SevenNet-l3i5+D3(BJ) (machine-learned potential) gives a C_N center (site 1 of 3) in monoclinic N5S5Cl (space group C2/c) (1 in 20) a substitutional energy of 1.9 eV.
DFT (r2SCAN) gives Al substituting for Sn in La9ScSn2 (space group P4/mmm) (1 in 4) a substitutional energy of 1.2 eV.
DFT (r2SCAN) gives a Fe_Cr center in trigonal Zr3CrAl2C2 (space group P3m1) (1 in 4) a substitutional energy of 0.6 eV.
DFT (r2SCAN) gives a Ni_W center in 2H-WTe2 (space group P63/mmc) (1 in 8) (remark: doubtful: it includes the strain energy of another functional's geometry) a substitutional energy of 1.6 eV.
SG4 gives a Pt_Au center in tetragonal Ca2AuCu3Ge4 (space group P-4m2) (1 in 4) (remark: doubtful: it includes the strain energy of another functional's geometry) a substitutional energy of -0.8 eV.
SevenNet-l3i5 (machine-learned potential) gives a N_C center in trigonal Mo2PtC (space group P-3m1) (1 in 9) a substitutional energy of -0.4 eV.
DFT-PBEsol predicts that a N_O center in ilmenite CdSnO3 (space group R-3) (1 in 24) has a substitutional energy of 4.7 eV.
N12 gives a Cs_Ba center in tetragonal BaRhIrSn2 (space group I-4m2) (1 in 5) (remark: doubtful: it includes the strain energy of another functional's geometry) a substitutional energy of 2.2 eV.
OFR2 predicts that a Sn_In center in tetragonal Mg6In2N (space group P4/mmm) (1 in 8) (remark: doubtful: it includes the strain energy of another functional's geometry) has a substitutional energy of -0.2 eV.
r²SCAN+rVV10 predicts that a Bi_Te center (site 2 of 2) in monoclinic Cu2CdSnSTe3 (space group Cm) (1 in 12) has a substitutional energy of 1.3 eV.
hybrid DFT (HSE06) gives Ni substituting for Bi in Bi2CuO4 (space group P4/ncc) (1 in 8) (remark: not the ground state; doubtful) a substitutional energy of 1.6 eV.
hybrid DFT (HSE06) gives Br substituting for Te (6-fold site) in Sn2Sb2STe4 (space group P-3m1) (1 in 16) (remark: doubtful: it includes the strain energy of another functional's geometry) a substitutional energy of 0.1 eV.
DFT-PBEsol predicts that a Pb_In center in tetragonal Mg2AgInTe4 (space group I-42m) (1 in 5) has a substitutional energy of 1.0 eV.
OFR2 gives a Sr_La center in tetragonal LaAgIn5 (space group P4/mmm) (1 in 4) a substitutional energy of 0.8 eV.
DFT-PBEsol gives an As_S center (site 1 of 2) in monoclinic Ag2Ga2S3Te (space group C2) (1 in 12) a substitutional energy of 1.5 eV.
BEEF-vdW gives Bi substituting for Ca in CsCaHF2 (space group P4/mmm) (1 in 6) (remark: doubtful: it includes the strain energy of another functional's geometry) a substitutional energy of 6.0 eV.
hybrid DFT (HSE06) gives a Zn_Al center (site 1 of 2) in triclinic Ga3Al2BAs6 (space group P1) (1 in 4) a substitutional energy of 1.4 eV.
PET-OMAD-S (machine-learned potential) predicts that a Sn_Mg center in trigonal SrMgCu2Si2 (space group P-3m1) (1 in 4) has a substitutional energy of 1.4 eV.
DFT (LDA) predicts that a Ti_Li center (site 2 of 2) in hexagonal LiO (space group P63/mmc) (1 in 16) (remark: doubtful: it includes the strain energy of another functional's geometry) has a substitutional energy of -5.0 eV.
DFT (r2SCAN) gives a Br_S center in trigonal Ti3AgS6 (space group P-31c) (1 in 24) a substitutional energy of 0.1 eV.
DFT-PBEsol gives a Cd_Bi center in tetragonal LaCu2BiO2Se2 (space group P4mm) (1 in 4) a substitutional energy of 0.7 eV.
HSE06+D3(BJ) gives N substituting for Se (next to 2 Pd and 1 Sn) in PdSnSe4 (space group C2/m) (1 in 24) a substitutional energy of 3.8 eV.
hybrid DFT (HSE06) predicts that an Au_V center in B2 VRu (1 in 16) has a substitutional energy of -0.6 eV.
DFT (LDA) predicts that a Co_Ir center in cubic V6IrNi (space group Pm-3) (1 in 4) (remark: doubtful: it includes the strain energy of another functional's geometry) has a substitutional energy of 1.1 eV.